Computed values

According to PET-OMat-S (machine-learned potential), Ta3Nb4C2N5 (space group P3m1) has a bulk modulus K of 309 GPa. At the optB86b-vdW level, AuWTa2 (space group Ama2) shows an average DOS within approximately ±0.4 eV of the Fermi level of 1.072 states/eV per atom. At the mBJ level, Sn substituting for Ge in CdIn2GeAs4 (space group I-42m) (1 in 4) shows a calculated maximum gap around the Fermi energy of 0.478 eV and a calculated energy separation between the highest filled and lowest empty states of 0.478 eV. According to DFT (r2SCAN), neutral Ne at an interstitial site in OsBaTeO6 (space group P312) (27-atom host supercell) has a displacement d_max of the most displaced host atom of 0.144 Å. At the hybrid DFT (HSE06) level, the (010) surface plane of Al2GaPSb2 (space group Cm) (slab thickness = 8.4 Å) shows an ionisation energy of 5.44 eV. At the SevenNet-l3i5 (machine-learned potential) level, Na substituting for Ca (20-fold site) in CaNi2Ga (space group C2/m) (1 in 9) shows a substitution energy E_sub of 0.99 eV. According to r²SCAN+D3(BJ), the (010) surface plane of NaCs3Te4 (space group Immm) (slab thickness = 12.9 Å) has an ionisation energy of 3.17 eV. At the DFT-PBEsol level, the (010) surface plane of HgPb2S2I2 (space group C2/m) (slab thickness = 4.4 Å) shows an electron affinity of 3.66 eV. At the r²SCAN+rVV10 level, the (11-20) surface plane of ScKSe2 (space group R-3m) (slab thickness = 7.9 Å) shows an ionisation energy of 4.86 eV. According to DFT-PBEsol, a neutral Sb-on-Sc antisite (12-fold site) in Sc6WSb2 (space group P31m) (27-atom cell, from the pure elements) has a formation enthalpy of 0.48 eV. According to DFT-PBEsol, Bi3Pu4Sb (space group Pm-3m) has an average DOS within approximately ±0.4 eV of the Fermi level of 3.772 states/eV per atom, a spin polarisation of the electronic states near the Fermi level of 92.95 %, a highest Gamma-point phonon wavenumber of the calculated cell of 125.3 cm-1, a maximum local spin moment of 4.921 μ_B and a formation energy referenced to the Fm-3m phases of PuBi and PuSb of 4.823 meV atom⁻¹. According to r²SCAN+D4, Zn2CaRb2S4 (space group C2/m) has a static εr of 8.9.